Simulation summary

According to r2SCAN+rVV10 with HSE06 band edges, R3m Ga3PO7(11-20) on F-43m CdTe(110) has a valence-band edge of Ga$_3$PO$_7$ above that of CdTe of -2.64 eV and a conduction-band edge of Ga$_3$PO$_7$ above that of CdTe of 1.53 eV.